First-principles data

(101)-oriented SiO2 in the alpha-cristobalite phase with 4.9 surface Cl atoms per nm², etch step (*O)SiCl3 + HCl(g) + H2O(g) → *OH + H2O(g) + SiCl4(g) (HCl breaking the last Si-O back bond, with H2O as the proton's relay; once the site has reacted with 2 HCl), computational cell spanning 1.63 nm² in the surface plane
functional: transition-state theory on HSE06-D3(BJ)//r²SCAN+rVV10
remark: r2SCAN+rVV10 missed its lab check on barriers
log₁₀ of the surface reaction rate constant k (s⁻¹) from the adsorbed state at 25 °C: -17.4
log₁₀ of the surface reaction rate constant k (s⁻¹) from the adsorbed state at 250 °C: -5.4
log₁₀ of the surface reaction rate constant k (s⁻¹) from the adsorbed state at 600 °C: 0.9

HfO2(001) (monoclinic, clean surface), ordered monolayer of the alcohol C10H5F17O (R-OH → RO* + H*, R = 1H,1H,2H,2H-perfluorodecyl, H* on a surface anion), molecular coverage 2.53 nm⁻², 2 per periodic cell
functional: BEEF-vdW on rev-vdW-DF2 geometries
remark: this kind of calculation missed its lab check; such changes were mostly too negative; the surface may rebuild to a lower form
coating-induced vacuum level shift without band bending: -0.79 eV